Simulation summary

We ran r2SCAN+rVV10 on ZrTaS [P4/nmm] and found that its G is 69 GPa and its tensile modulus is 175 GPa.

We ran r2SCAN+U on titanite-type MnSi2O5 and found that its cell volume per atom is 9.7 Å³ per atom.

When K2SrTaO4F [Cmcm] is calculated with r²SCAN, the cell volume per atom is 19.1 Å³ per atom.

When YMnGe [P-62m] is calculated with r²SCAN, the theoretical density is 5.99 g cm⁻³, the E_compound − E_competing phases is 31 meV atom⁻¹, the E_coh per atom is 4.43 eV per atom and the density of states at the Fermi energy is 0.56 per eV per atom.

We ran r²SCAN on BeAl2SiN4 [Pna21] and found that its G is 151 GPa and its tensile modulus is 369 GPa.

When In3GaSb4 [P-43m] is calculated with r2SCAN+rVV10, the compression modulus is 48 GPa.

We ran r²SCAN on the (111) surface of Li2HfAl [F-43m] (remark: perhaps lowered by a distortion) and found that its surface formation energy is 1.03 J/m2.

We ran RPA on RPBE's orbitals, for r2SCAN's lowest face on YOsIr [Imma] and found that its E_surf (RPA) is 2.43 J/m2.

We ran r2SCAN+rVV10 on CaLaAsTe [R3m] and found that its G is 33 GPa and its tensile modulus is 82 GPa.

We ran DD-RSH-CAM with spin-orbit coupling on Al4SbSiTe3 [C2/m] and found that its calculated Eg^dir − Eg (DD-RSH-CAM) is 0.42 eV.

We ran r²SCAN on the (0001) surface of KNbTeO6 [P312] and found that its surface formation energy is 0.31 J/m2.

We ran r²SCAN on NaGe [I41/a] and found that its formation enthalpy is -0.15 eV per atom.